Q: What does HSE06 hybrid DFT give for the zinc lead selenide ZnPb₅Se₆ (#12) (using the CdPb₅Se₆ cell parameters)?
A: The calculated VBM–CBM gap is 1.3 eV.

Task: estimate the HISS result for As₆Ga₄In₃N (#8).
Answer: calculated VBM–CBM gap 0.6 eV